Calculated properties

* orthorhombic BaHfO6PbZr [Pmmm, orthorhombic], +3% (001) biaxial strain, out-of-plane dimension fixed: PBEsol strain energy 28.87 meV atom⁻¹, mean in-plane normal stress in the tension-positive convention 10.31 GPa
* monoclinic O2Si [Cc, monoclinic], uniaxial strain ∥ [100]: -3%: non-SCC DFTB (tight binding) strain energy 1.876 meV atom⁻¹, uniaxial stress (tension positive) -1.528 GPa
* orthorhombic Nb3O8Ta [Pmmm, orthorhombic], ε_biax = -1% in the (010) plane: SevenNet-0 (machine-learned potential) strain energy 3.676 meV atom⁻¹, mean in-plane normal stress in the tension-positive convention -4.979 GPa
* I2Mn, ultrathin sheet, uniaxially strained by +2% along a shortest lattice vector: SevenNet-l3i5 (machine-learned potential) strain energy 0.952 meV atom⁻¹, uniaxial stress (tension positive) 0.307 N/m
* monoclinic AlO3Sc [Cm, monoclinic], +1.5% (100) biaxial strain, out-of-plane dimension fixed: PET-OMat-S+D3(BJ) (machine-learned potential) strain energy 5.326 meV atom⁻¹, mean in-plane normal stress in the tension-positive convention 4.910 GPa
* Hf3Ti2MoN6 [Pm], -2.4% biaxial strain in the (010) plane: MACE-MPA-0 (machine-learned potential) strain energy 16.79 meV atom⁻¹, mean in-plane normal stress in the tension-positive convention -10.87 GPa
* cubic Ba2NbO6Y [Fm-3m, cubic], ε_biax = +1.5% in the (110) plane: PBE strain energy 4.924 meV atom⁻¹, mean in-plane normal stress in the tension-positive convention 3.535 GPa
* tetragonal CdS2Zn [P-4m2, tetragonal], uniaxial strain ∥ [100]: -4.5%: MACE-MPA-0 (machine-learned potential) strain energy 10.21 meV atom⁻¹, uniaxial stress (tension positive) -3.186 GPa
* trigonal MgSe2Zn [P3m1, trigonal], uniaxial strain ∥ [0001]: +2.25%, transverse dimensions constant: PBEsol+D3 strain energy 3.740 meV atom⁻¹, uniaxial stress (tension positive) 2.100 GPa
* rhombohedral AlBi2FeO6 [R3, rhombohedral], uniaxial strain ∥ [1-100]: +1.2%: SevenNet-0 (machine-learned potential) (remark: not the ground state) strain energy 0.702 meV atom⁻¹, uniaxial stress (tension positive) 1.550 GPa
* rhombohedral CoCu2Pt2 [R3m, rhombohedral], uniaxial strain ∥ [11-20]: -1.5%: EAM (force field) strain energy 1.276 meV atom⁻¹, uniaxial stress (tension positive) -2.233 GPa
* trigonal Mo3S6Se2W [P3m1, trigonal], ε_biax = +1.5% in the (0001) plane: GFN1-xTB (tight binding) (remark: doubtful: it relaxed to a cell whose proportions differ from the given one's by over 8%) strain energy 4.689 meV atom⁻¹, mean in-plane normal stress in the tension-positive convention 2.713 GPa
* monoclinic BiN4NbZn2 [Pm, monoclinic], ε_biax = -0.75% in the (010) plane: PET-OMAD-S (machine-learned potential) strain energy 1.018 meV atom⁻¹, mean in-plane normal stress in the tension-positive convention -1.768 GPa
* Hf5S6Se4 [Cm], -2% biaxial strain in the (001) plane: PBE+D3(BJ) strain energy 9.581 meV atom⁻¹, mean in-plane normal stress in the tension-positive convention -3.404 GPa
* Bi2SeTe2, ultrathin sheet, strained -0.75% along both in-plane axes: PET-MAD-S 1.6 (machine-learned potential) strain energy 0.769 meV atom⁻¹, average in-plane stress σ_2D (+ tensile, − compressive) -0.521 N/m
* monoclinic Ge2O8SiSn [Pm, monoclinic], uniaxial strain ∥ [010]: -4.5%: rigid-ion Morse (force field) strain energy 25.25 meV atom⁻¹, uniaxial stress (tension positive) -19.11 GPa
* orthorhombic HfO8TiZr2 [C222, orthorhombic], under +3% shear between [010] and [100]: PET-OMat-S (machine-learned potential) strain energy 1.183 meV atom⁻¹, shear stress 0.868 GPa
* hexagonal diamond Si [P63/mmc], +2.4% uniaxial strain along [1-100], other dimensions held: CHGNet 0.3.0 (machine-learned potential) strain energy 3.550 meV atom⁻¹, uniaxial stress (tension positive) 2.095 GPa
* La2CoO4 [I4/mmm], -1.2% biaxial strain in the (001) plane: SevenNet-l3i5 (machine-learned potential) strain energy 2.056 meV atom⁻¹, mean in-plane normal stress in the tension-positive convention -1.970 GPa
* rhombohedral AuCu6 [R-3m, rhombohedral], uniaxial strain ∥ [0001]: -1%: PET-OMat-S (machine-learned potential) strain energy 0.640 meV atom⁻¹, uniaxial stress (tension positive) -1.584 GPa
* monoclinic AlGa3N4 [Cm, monoclinic], ε_biax = +3% in the (001) plane: PET-OMat-S+D3(BJ) (machine-learned potential) strain energy 20.05 meV atom⁻¹, mean in-plane normal stress in the tension-positive convention 9.198 GPa
* cubic Ba2BiO6Sb, ε_biax = +2.4% in the (001) plane: PET-OMat-S+D3(BJ) (machine-learned potential) strain energy 14.65 meV atom⁻¹, mean in-plane normal stress in the tension-positive convention 5.816 GPa
* Ge7Si [C2/m], +1% biaxial strain in the (001) plane: Tersoff (force field) strain energy 2.462 meV atom⁻¹, mean in-plane normal stress in the tension-positive convention 1.739 GPa
* MnP-type NiSi, ε_biax = -1% in the (001) plane: GFN1-xTB (tight binding) (remark: doubtful: it relaxed to a cell whose proportions differ from the given one's by over 8%) strain energy 1.236 meV atom⁻¹, mean in-plane normal stress in the tension-positive convention -1.111 GPa